At the r²SCAN with semicore states level, an O atom (bonded to 4 In at 2.12 to 2.38 Å) in InGaZnO4 in a low-density amorphous state at 4.75 g/cm³ (quenched structure 2, no defects) (remark: such values missed their lab check; a learned potential made the glass) shows a C_Q (e²qQ/h) of ¹⁷O of 2.48 MHz.